Calculated properties

According to r2SCAN+SOC, the (110) surface of La5NS4 in I4/mmm (8.6 Å film) has a work function of 2.0 eV.